First-principles data

ordered CdTe₀.₇₅S₀.₂₅ in Pmn2₁, V_Te center, 2a position (0, 0.16, 0.62), optimal growth conditions for forming this defect | r2SCAN+rVV10 with HSE06 band edges (remark: further charges may be stable) | defect formation energy E^f for a mid-gap Fermi level 1.58 eV
ordered W₀.₅Mo₀.₅Se₂ in P6̄m2, Se_W center, Δμ at the growth limit of lowest defect ΔHf | r2SCAN+rVV10 with HSE06 band edges (remark: further charges may be stable) | defect formation energy E^f for a mid-gap Fermi level 3.03 eV
indium(III) bromide (InBr₃) in R3̄, Mg_In center, Δμ at the growth limit of lowest defect ΔHf | r2SCAN+rVV10 with HSE06 band edges (remark: further charges may be stable) | defect formation energy E^f for a mid-gap Fermi level 1.08 eV
K₂GeAs₂ in Ibam, Al_Ge center, Δμ at the growth limit of lowest defect ΔHf | r2SCAN+rVV10 with HSE06 band edges (remark: further charges may be stable) | defect formation energy E^f for a mid-gap Fermi level 0.15 eV